DFT results

compound & case & method & remark & binding energy offset of the magnesium 2p3/2 photoemission peak from the substrate's own peak [eV] & Mg 2p3/2 BE shift from the substrate line (initial-state part only) [eV] & relaxation contribution to the Mg 2p3/2 chemical shift with respect to the substrate peak [eV] \\
\hline
bare MgO(100) surface & surface Mg atom (bonded to 5 O, and to N of the adsorbate; 0.1 Å above the adsorbate-free surface's top heavy atom; one of 3 alike) beside intact adsorbed Hf(NEtMe)4, coverage 0.71 × 10¹⁴ cm⁻² & r²SCAN ΔSCF on r²SCAN+rVV10 geometries & its lab check passed, but had no case like this & 0.46 & 0.44 & 0.02 \\